Computed values

When a (100)-oriented surface of CaIrGa₃ [I4mm, No. 107] (slab thickness = 8.4 Å) is calculated with optB88-vdW (remark: doubtful: it includes the strain energy of another functional's geometry), the surface energy σ is 0.94 J/m2. We ran HSE06 on a (110)-oriented surface of TiAuZn₂ [F4̄3m, No. 216] (slab thickness = 4.4 Å) (remark: doubtful: it includes the strain energy of another functional's geometry) and found that its surface energy σ is 1.22 J/m2. When a (100)-oriented surface of NaMg₂InSe₄ [I4̄2m, No. 121] (slab thickness = 6.2 Å) is calculated with BEEF-vdW (remark: doubtful: it includes the strain energy of another functional's geometry), the surface energy σ is 0.59 J/m2. When the (100) surface of Cs2PtF4Cl2 [I4/mmm] (13.9 Å film) is calculated with SevenNet-0 (machine-learned potential), the surface energy σ is 0.14 J/m2. We ran SevenNet-l3i5 (machine-learned potential) on a (112̄0)-oriented surface of BaNi₃ [R3̄m, No. 166] (slab thickness = 8.1 Å) and found that its surface energy σ is 0.86 J/m2. We ran HSE06 on a (100)-oriented surface of Tl₂CdGeS₄ [I4̄2m, No. 121] (slab thickness = 7.7 Å) and found that its surface energy σ is 0.13 J/m2. When a (101̄1)-oriented surface of Au₂Sn₃ [R3̄c, No. 167] (slab thickness = 5.9 Å) is calculated with r2SCAN, the surface energy σ is 0.42 J/m2. We ran MACE-MPA-0 (machine-learned potential) on the (100) surface of AgCuTeO [P4/nmm] (7.5 Å film) and found that its surface energy σ is 0.15 J/m2. We ran r2SCAN on a (101)-oriented surface of Pt₂AgZn₂ [P4/mbm, No. 127] (slab thickness = 10.5 Å) and found that its surface energy σ is 1.60 J/m2. When a (001)-oriented surface of FeAs₄ [C2/m, No. 12] (slab thickness = 18.6 Å) is calculated with optPBE-vdW, the surface energy σ is 1.18 J/m2. When a (010)-oriented surface of ordered Hg₀.₂₅Zn₀.₇₅Te [Cm, No. 8] (slab thickness = 4.4 Å) is calculated with BEEF-vdW (remark: doubtful: it includes the strain energy of another functional's geometry), the surface energy σ is 0.18 J/m2. When a (001)-oriented surface of Au₄Si [C222₁, No. 20] (slab thickness = 3.9 Å) is calculated with LDA (remark: doubtful: it includes the strain energy of another functional's geometry), the surface energy σ is 1.58 J/m2. We ran PET-OMat-S (machine-learned potential) on a (100)-oriented surface of MgMnP [P4/nmm, No. 129] (slab thickness = 7.4 Å) and found that its surface energy σ is 1.20 J/m2. When a (001)-oriented surface of Fe₂Al₃ [I4/mmm, No. 139] (slab thickness = 7.1 Å) is calculated with WC (remark: doubtful: it includes the strain energy of another functional's geometry), the surface energy σ is 1.41 J/m2. When the (010) surface of InTiF5 [Imm2] (4.5 Å film) is calculated with PET-MAD-S 1.6 (machine-learned potential), the surface energy σ is 0.19 J/m2. When a (100)-oriented surface of AlHfNbO₆ [P4₂nm, No. 102] (slab thickness = 4.7 Å) is calculated with r2SCAN, the surface energy σ is 1.22 J/m2.